Simulation summary

1. initially bare Cu(111), then modified (added O: 13.7 per nm²), recoil ejection of Cu from the surface, kick along the outward normal to the Cu atom, which has 4 Cu-Cu and 2 Cu-O bonds to the surface and lies 0.93 Å below the highest atom, 0.66 nm² cell at 0 K, one trajectory after a recoil of 7.974 eV: r2SCAN molecular dynamics normal translational energy En of Cu at time 97.8 fs 1.81 eV, normal translational energy En of Cu at time 121.79 fs 1.29 eV, normal translational energy En of Cu at time 148.79 fs 1.02 eV, normal translational energy En of Cu at time 175.79 fs 0.89 eV